First-principles data

ReRuOsB₆ [Amm2, orthorhombic]; r2SCAN; density: 11.16 g/cm³; energy above competing phases: -1 meV/atom; cohesive energy: 6.92 eV/atom; states at Fermi level: 0.19 per eV per atom
Dy4MgScAlZrO12 [P-1]; r2SCAN+rVV10; density: 7.40 g/cm³
SrSbSe2F [P4/nmm]; vdW-DF-cx; density: 5.40 g/cm³; energy above competing phases: 6 meV/atom; states at Fermi level: 0.01 per eV per atom
NaNi4O8 [P63/mmc]; r2SCAN+U; density: 4.15 g/cm³; energy above competing phases: 55 meV/atom; states at Fermi level: 0.18 per eV per atom